DFT results

r2SCAN meta-GGA gives Bi3SnTa3WO16 (space group C2) an elastic shear modulus of 49 GPa and a tensile modulus of 126 GPa.

HSE06 hybrid DFT gives Lu2HfS5 (space group C2/m) a calculated E_g (direct) of 2.75 eV and a calculated SOC-corrected band gap of 2.57 eV.

r2SCAN+rVV10 predicts that orthorhombic AgS (space group Cmcm) has a calculated band gap of 0.00 eV.

DFT (PBEsol) predicts that HfV26C27 (space group Fm-3m) has a bulk modulus of 324 GPa.

r2SCAN+rVV10 gives rhombohedral Th₃PaC₄ (space group R3̄m) a bulk modulus of 148 GPa.

r2SCAN meta-GGA predicts that the (901) orthorhombic silicon carbide surface (space group Pnnm) has a surface energy γ of 2.77 J/m2. Experimentally, SiC (hexagonal, P63mc) has a mean surface energy of 3 J/m².

r2SCAN+rVV10 gives orthorhombic Cs₃NaAu (space group Cmcm) a crystallographic density D_x of 3.15 g/cm3, an energy relative to competing phases of 33 meV per atom, a cohesive energy of 1.56 eV/atom and a total DOS at the Fermi energy of 0.60 per eV per atom.

r2SCAN meta-GGA predicts that the (001) tetragonal Ca₂Ru₂Al₂B surface (space group I4/mmm) has a work function of 2.80 eV.

r2SCAN meta-GGA predicts that triclinic Ag₂Sn₅Te₇ (space group P1̄) has a calculated band gap of 0.00 eV.

r2SCAN meta-GGA gives the (131) surface of LiNi4CoO6 (space group C2/m) an adsorption energy of intact H₂ (r²SCAN) of -0.14 eV.

r2SCAN meta-GGA gives H-lanthanum borate a ΔH_f of -3.33 eV/atom.

r2SCAN+rVV10 gives trigonal Ta₂NiS₆ (space group P3̄1m) a maximum local moment m_max of 1.33 μB, a μ_0M_s of 0.00 T and an energy gain of the FM state over the most stable alternative spin configuration of -5 meV per magnetic atom.

r2SCAN meta-GGA predicts that Y5Cu4Bi3 (space group P-3m1) has a cell volume per atom of 24.8 Å^3/atom.

r2SCAN+rVV10 predicts that rhombohedral ordered SrTe₀.₂Se₀.₈ (space group R3̄m) has a net magnetization of 0.00 Bohr magnetons per atom.

r2SCAN meta-GGA gives the (101̄4) hexagonal LaAuSb surface (space group P6₃/mmc) a surface energy γ of 0.72 J/m2.

r2SCAN meta-GGA predicts that calcite-type aluminum orthoborate (space group R3̄c) has an energy gain upon hole self-trapping of 0.62 eV and a self-trapped hole (STH) level above E_v of 1.92 eV.

r2SCAN+rVV10 gives Ge3MoTe3O2F16 (space group P1) a net magnetization of 0.00 Bohr magnetons per atom.

r2SCAN+rVV10 predicts that GaVI2Br (space group Pnma) has a cell volume per atom of 30.4 Å^3/atom.

an estimate of Ce³⁺'s light (r2SCAN+U ΔSCF and a learned potential's force constants) gives cubic yttrium orthoaluminate (space group Ia3̄) (site: Y1) an estimated ΔE_Stokes(Ce³⁺) of 0.30 eV and an estimated bandwidth of each component of the Ce³⁺ emission doublet at 300 K of 236 meV.

r2SCAN+rVV10 predicts that Cd3BeTe4 (space group P-43m) has a crystallographic density D_x of 5.69 g/cm3, an energy relative to competing phases of 29 meV per atom and a cohesive energy of 2.69 eV/atom.

r2SCAN meta-GGA predicts that tetragonal HgZn₆BeTe₈ (space group P4̄2m) has a bulk modulus of 50 GPa.

r2SCAN meta-GGA predicts that trigonal Li₄Sc₇Zr₁₀N₁₉ (space group P3m1) has a cell volume per atom of 11.3 Å^3/atom.

r2SCAN meta-GGA gives monoclinic NaMgAl₃TiSi₂O₁₂ (space group C2) a net magnetization of 0.00 Bohr magnetons per atom.

r2SCAN meta-GGA predicts that Nb5Ge3B (space group I4/mcm) has a crystallographic density D_x of 7.99 g/cm3, an energy relative to competing phases of 308 meV per atom, a cohesive energy of 5.88 eV/atom and a total DOS at the Fermi energy of 0.49 per eV per atom.